{"compound": "SrLaCuO4", "space_group": "I4mm", "method": "r2SCAN meta-GGA", "maximum on-site magnetic moment [μ_B]": 0.77, "magnetization [T]": 0.00, "ferromagnetic stabilization energy relative to the lowest competing magnetic order [meV per magnetic atom]": -153}
{"compound": "Ba4Sc3O8", "space_group": "I4/mmm", "method": "r2SCAN meta-GGA", "maximum on-site magnetic moment [μ_B]": 0.20, "magnetization [T]": 0.00, "ferromagnetic stabilization energy relative to the lowest competing magnetic order [meV per magnetic atom]": -37}
{"compound": "Zr2Co5AlB2", "space_group": "P4/mbm", "method": "r2SCAN meta-GGA", "maximum on-site magnetic moment [μ_B]": 0.63, "magnetization [T]": 0.16, "unsigned degree of spin polarisation at EF [%]": 65, "ferromagnetic stabilization energy relative to the lowest competing magnetic order [meV per magnetic atom]": 5}
{"compound": "NaSc6N2", "space_group": "P-3m1", "method": "r2SCAN meta-GGA", "remark": "the magnetic order is undecided", "maximum on-site magnetic moment [μ_B]": 0.48, "magnetization [T]": 0.15, "unsigned degree of spin polarisation at EF [%]": 0.00, "ferromagnetic stabilization energy relative to the lowest competing magnetic order [meV per magnetic atom]": 0.0}
{"compound": "La3NiAlS7", "space_group": "P63", "method": "r2SCAN meta-GGA", "maximum on-site magnetic moment [μ_B]": 1.39, "magnetization [T]": 0.00, "ferromagnetic stabilization energy relative to the lowest competing magnetic order [meV per magnetic atom]": -31}
{"compound": "KNaBiCu4O8", "space_group": "Pc", "method": "r2SCAN meta-GGA", "remark": "the magnetic order is undecided", "maximum on-site magnetic moment [μ_B]": 0.34, "magnetization [T]": 0.06, "unsigned degree of spin polarisation at EF [%]": 98, "ferromagnetic stabilization energy relative to the lowest competing magnetic order [meV per magnetic atom]": -0.2}
{"compound": "Mg4MnTaN6", "space_group": "C2", "method": "r2SCAN meta-GGA", "maximum on-site magnetic moment [μ_B]": 2.64, "magnetization [T]": 0.21, "unsigned degree of spin polarisation at EF [%]": 63, "ferromagnetic stabilization energy relative to the lowest competing magnetic order [meV per magnetic atom]": 17}
{"compound": "RbCeSnSe4", "space_group": "P4/nbm", "method": "r2SCAN meta-GGA", "remark": "the magnetic order is undecided", "maximum on-site magnetic moment [μ_B]": 1.02, "magnetization [T]": 0.05, "ferromagnetic stabilization energy relative to the lowest competing magnetic order [meV per magnetic atom]": 0.0}
{"compound": "CaYNi4", "space_group": "R-3m", "method": "r2SCAN meta-GGA", "maximum on-site magnetic moment [μ_B]": 0.12, "magnetization [T]": 0.04, "unsigned degree of spin polarisation at EF [%]": 29}
{"compound": "CsBaTa3Ru8In2Sn5", "space_group": "Pmm2", "method": "r2SCAN meta-GGA", "remark": "the magnetic order is undecided", "maximum on-site magnetic moment [μ_B]": 0.07, "magnetization [T]": 0.02, "unsigned degree of spin polarisation at EF [%]": 25}
{"compound": "CaNiSi2O6", "space_group": "C2/c", "method": "r2SCAN meta-GGA", "maximum on-site magnetic moment [μ_B]": 1.69, "magnetization [T]": 0.00, "ferromagnetic stabilization energy relative to the lowest competing magnetic order [meV per magnetic atom]": -3}
{"compound": "Sc12Hf6Ti6C17", "space_group": "P-3m1", "method": "r2SCAN meta-GGA", "remark": "the magnetic order is undecided", "maximum on-site magnetic moment [μ_B]": 0.08, "magnetization [T]": 0.04, "unsigned degree of spin polarisation at EF [%]": 20}
{"compound": "Ni4FeO5", "space_group": "I4/m", "method": "r2SCAN meta-GGA", "maximum on-site magnetic moment [μ_B]": 3.32, "magnetization [T]": 0.00}
{"compound": "Co3CdN", "space_group": "Pm-3m", "method": "r2SCAN meta-GGA", "maximum on-site magnetic moment [μ_B]": 1.25, "magnetization [T]": 0.78, "unsigned degree of spin polarisation at EF [%]": 49, "ferromagnetic stabilization energy relative to the lowest competing magnetic order [meV per magnetic atom]": 46}
{"compound": "NaNiAsO4", "space_group": "R-3", "method": "r2SCAN+U", "maximum on-site magnetic moment [μ_B]": 1.71, "magnetization [T]": 0.00, "ferromagnetic stabilization energy relative to the lowest competing magnetic order [meV per magnetic atom]": -4}
{"compound": "Sr2Pb6La4V5S22", "space_group": "P-1", "method": "r2SCAN+rVV10", "maximum on-site magnetic moment [μ_B]": 1.54, "magnetization [T]": 0.00, "ferromagnetic stabilization energy relative to the lowest competing magnetic order [meV per magnetic atom]": -4}